{"formula": "Nb13PtB14", "sg": "C2", "xc": "BEEF-vdW", "DOS near EF (about ±0.4 eV) [states/eV per atom]": 0.320}
{"formula": "Sc3In2Al3N8", "sg": "P3m1", "case": "Lu substituting for Sc (site 2 of 3), 8.33% Lu", "xc": "DFT-HSE06", "calculated widest band gap in the vicinity of the Fermi level [eV]": 2.497, "calculated gap between the highest occupied and lowest unoccupied levels [eV]": 2.497}
{"formula": "hexagonal perovskite cesium vanadium trichloride (11-20)", "case": "14.4 Å film", "xc": "DFT-HSE06", "remark": "not the ground state", "ionization potential (IP) [eV]": 4.67}
{"formula": "CaMg2Ti2O7", "sg": "Imm2", "case": "V_O^{×} defect (site 4 of 4), 24-atom cell", "xc": "HLE16", "total magnetic moment per cell [Bohr magnetons]": 2.001, "maximum site-projected spin moment [Bohr magnetons]": 0.784}